DFT results

Compound, System, Theory, Remark, Mean effective coordination number of Sm, Mean bond length of Sm [Å], Mean Bader charge of Sm [e], Shortest distance from Sm to Sm [Å], Shortest distance from Sm to O vacancy [Å], Mean change in the bond vectors far from the dopants [Å]
a free-standing (001) film of 6 cation layers cut from monoclinic (P21/c) ZrO2, "2×1 cell, bare, doped with 2 Sm for Zr and 1 O vacancy per 54 Å² cell, dopants in the middle layers", r2SCAN+rVV10, not checked against measurements; the doped film is only metastable, 6.9, 2.373, 2.16, 4.92, 2.21, 0.16